Computed values

CoPtNi2 (R3m, #160) was studied in GGA-PBEsol, where its net magnetization equals 0.8 μB per atom.

Ba2FeVO6 (Pmm2, #25) was studied in r²SCAN, where its net magnetization equals 0.5 μB per atom.

Within RPBE+U, Nb2WMoO8 (C2/m, #12) is found to have a net magnetization of 0.1 μB per atom.

Within PBEsol0, perovskite thallium manganese trifluoride (remark: not the ground state) is found to have a net magnetization of 1.0 μB per atom.